Computed values

formula & space group & functional & cohesive energy with spin-orbit coupling [eV/atom] \\
\hline
Ca$_{2}$HfH$_{8}$ & No. 44 & r2SCAN meta-GGA & 3.18 \\
Rb$_{3}$IrF$_{8}$ & No. 186 & r2SCAN meta-GGA & 3.72 \\
monoclinic Na3IrCl6 (sodium iridium chloride) & P21/c, monoclinic & r2SCAN meta-GGA & 3.25 \\
high-temperature LiTa$_{3}$O$_{8}$ & No. 51 & r2SCAN meta-GGA & 6.91 \\
PtF$_{4}$ (platinum tetrafluoride) & No. 19 & r2SCAN meta-GGA & 3.15 \\
MgPt$_{4}$ & No. 87 & r2SCAN meta-GGA & 4.87 \\
Na2MgHfO4 & P2/m & r2SCAN meta-GGA & 5.50 \\
LaTa2O5N & P1 & r2SCAN meta-GGA & 7.24 \\
RbTaCl$_{6}$ & No. 166 & r2SCAN+rVV10 & 3.92 \\
RhIrCl$_{6}$ & No. 5 & r2SCAN+rVV10 & 3.38 \\
KPtO3 & R-3 & r2SCAN meta-GGA & 3.87 \\
ZnHf(SO4)3 & R3c & r2SCAN meta-GGA & 4.86 \\
monoclinic IrHCl4 & C2/c, monoclinic & r2SCAN+rVV10 & 3.06 \\
Na$_{3}$Ca$_{3}$OsO$_{8}$ & No. 166 & r2SCAN meta-GGA & 4.85 \\
Ca$_{7}$IrN$_{6}$ & No. 72 & r2SCAN meta-GGA & 4.35 \\
KTa(PO$_{4}$)$_{2}$ & No. 147 & r2SCAN meta-GGA & 5.82 \\